DFT results

* Si GB diffusion in fcc Cu (along the Σ3(112)[1-10] STGB): r²SCAN (remark: this method missed its lab check) energy of the segregated solute minus that at its most stable site in bulk Cu -0.16 eV
* interphase-boundary diffusion of Ag along coincidence-matched Cu(111)/N-terminated WC-prototype TaN(0001), matched at 4:3 surface cells, rotated by 30°, TaN strained by -0.6% and -0.6%: GGA-PBEsol (remark: the same calculation in r2SCAN missed its lab check; an idealized interface) energy of the segregated solute minus that at its most stable site in bulk Cu -0.06 eV
* Si diffusion along the coincidence interface of Cu(111) with Si-terminated 3C-SiC(111), matched at 13:9 surface cells, rotated by 13.9°, SiC strained by -1.4% and -1.4%: r²SCAN (remark: this method missed its lab check; an idealized interface) energy of the segregated solute minus that at its most stable site in bulk Cu -0.34 eV